Computed values

VNi₇La₁₆O₂₄F₁₆ [P1̄, No. 2] by r2SCAN+U → formation energy -3.39 eV per atom
Ta2Ni5Pd [P4/mmm] by PBEsol → formation energy -0.37 eV per atom
Nb3Re [Fm-3m] by r2SCAN → formation energy -0.23 eV per atom
Pd₁₇La₂Sr₅ [P3̄m1, No. 164] by r2SCAN → formation energy -0.67 eV per atom
AlPt₂Sr₂ [Immm, No. 71] by r2SCAN → formation energy -0.94 eV per atom
BeBiSiBO₆ [Pca2₁, No. 29] by r2SCAN+rVV10 → formation energy -2.52 eV per atom
TaAsO4 [Pna21] by r2SCAN → formation energy -2.30 eV per atom
Co2Ga4O9 [C2/m] by r2SCAN+U → formation energy -1.82 eV per atom
elpasolite LuLiCs₂Cl₆ by r2SCAN+rVV10 → formation energy -2.52 eV per atom
Al₂MnB [Cmcm, No. 63] by r2SCAN → formation energy -0.21 eV per atom
HfYN₂ [R3̄m, No. 166] by r2SCAN → formation energy -1.94 eV per atom
TaZnLaBaO₆ [Pc, No. 7] by HSE06 → formation energy -2.90 eV per atom
Zn₄B₆O₁₂Te [I4̄3m, No. 217] by r2SCAN → formation energy -2.20 eV per atom
Hg₄Pd₃Ni [P4/mmm, No. 123] by r2SCAN → formation energy -0.09 eV per atom
B₁₅PN₁₆ [R3m, No. 160] by HSE06+D3 → formation energy -1.25 eV per atom
Nb₃LaO₉ [C2/m, No. 12] by PBEsol → formation energy -2.94 eV per atom
NbHf₄C₄N [Cm, No. 8] by PBEsol → formation energy -1.13 eV per atom
CdTi₃B₅ [P3̄m1, No. 164] by r2SCAN → formation energy -0.94 eV per atom
TiCuCsSeS₂ [Cmcm, No. 63] by r2SCAN+rVV10 → formation energy -1.25 eV per atom
CaNiSi2 [Cmcm] by PBEsol → formation energy -0.66 eV per atom
NbNiPd2 [I4/mmm] by r2SCAN → formation energy -0.34 eV per atom
CdUO4 [Cmmm] by r2SCANh → formation energy -2.71 eV per atom
WTaK₂O₆ [Fm3̄m, No. 225] by r2SCAN → formation energy -2.62 eV per atom
Ge₂As₂Te₅ [P3̄m1, No. 164] by rev-vdW-DF2 → formation energy -0.04 eV per atom
Sr₂Ba₂GeTe₂ [Fdd2, No. 43] by r2SCANh → formation energy -1.46 eV per atom
CsCdBi [P4/nmm] by r2SCAN+rVV10 → formation energy -0.45 eV per atom
InTlTeO₆ [P321, No. 150] by r2SCAN+rVV10 → formation energy -1.34 eV per atom
CrAlFeO₄ [P4₁22, No. 91] by r2SCAN+U → formation energy -2.52 eV per atom
Zn₃Li₄S₅ [R3m, No. 160] by r2SCAN → formation energy -1.22 eV per atom
LiBaLaTeO6 [R3] by r2SCAN → formation energy -2.51 eV per atom
Pd₃NiSi₄ [P2₁/m, No. 11] by r2SCAN → formation energy -0.48 eV per atom
AlGa₃O₆ [R3, No. 146] by r2SCAN → formation energy -2.37 eV per atom